r²SCAN on r²SCAN+rVV10 geometries predicts that a freestanding (001)-oriented monoclinic HfO2 (P21/c) thin film with a thickness of 6 cation layers (2×1 cell with bare faces: 1 Y substituted for Hf, 1 H_i, 53 Å² cell, dopant layer = 2nd cation layer from the surface) (remark: the same calculation in r2SCAN+rVV10 missed its lab check; includes a move of the H to the surface) has an E_seg(Y) relative to the slab's central layers (negative means segregation is preferred) of -1.132 eV per Y.